First-principles data

compound	space group	system	functional	remark	result
cubic ZrBaO3	Pm-3m	neutral Zr interstitial (Zr_i), 40-atom supercell	PBEsol	doubtful: the moment doesn't fit the electron count, so bands are partly filled on this k-mesh	net magnetic moment of the simulation cell (spin only) 2.667 Bohr magnetons; maximum local spin moment 0.669 Bohr magnetons
ordered NiHf0.5Ti0.5O3	R3	Sb dopant on a Ni site (Sb_Ni) (site 2 of 2), 1/8 substitution	PBE	doubtful	net magnetic moment of the simulation cell (spin only) 13 Bohr magnetons
SnGe2O6	C2/c	vanadium dopant on a Sn site, 1/4 substitution	PBEsol	-	net magnetic moment of the simulation cell (spin only) 1 Bohr magnetons; maximum local spin moment 0.692 Bohr magnetons
willemite-II Si3N4	-	Al dopant on a Si site (Al_Si), 1/12 substitution	PBEsol	-	net magnetic moment of the simulation cell (spin only) 1 Bohr magnetons; maximum local spin moment 0.061 Bohr magnetons
Pb2ZrTiO6	P4mm	Al substituting for Pb, 1 in 6	HSE06	-	net magnetic moment of the simulation cell (spin only) 1 Bohr magnetons; maximum local spin moment 0.490 Bohr magnetons
ordered W0.5Mo0.5SSe	P3m1	Fe dopant on a Mo site (Fe_Mo), 1/4 substitution	PBE+D3(BJ)	-	net magnetic moment of the simulation cell (spin only) 2.005 Bohr magnetons; maximum local spin moment 1.766 Bohr magnetons
normal spinel Ga2MgO4	-	neutral Ga vacancy (V_Ga), 28-atom supercell	PBE	-	net magnetic moment of the simulation cell (spin only) 2.999 Bohr magnetons; maximum local spin moment 0.379 Bohr magnetons
AlAs	Pa-3	neutral As vacancy, 32-atom cell	PBE	doubtful	net magnetic moment of the simulation cell (spin only) 0.999 Bohr magnetons
KLiTa2O6	C2	neutral Ta vacancy (site 2 of 2), 30-atom cell	WC	-	net magnetic moment of the simulation cell (spin only) 1 Bohr magnetons; maximum local spin moment 0.348 Bohr magnetons
ordered Hg0.5Zn0.5S	P3m1	neutral Zn vacancy (V_Zn) (site 2 of 3), 36-atom supercell	PBE	doubtful: the moment doesn't fit the electron count, so bands are partly filled on this k-mesh	net magnetic moment of the simulation cell (spin only) 1.557 Bohr magnetons; maximum local spin moment 0.178 Bohr magnetons
RbO3Cl	R3m	neutral Rb vacancy (V_Rb), 35-atom supercell	PBE	-	net magnetic moment of the simulation cell (spin only) 1 Bohr magnetons; maximum local spin moment 0.040 Bohr magnetons
GaPO4	I-4	neutral P interstitial (P_i), 30-atom supercell	PBEsol	-	net magnetic moment of the simulation cell (spin only) 1 Bohr magnetons; maximum local spin moment 0.252 Bohr magnetons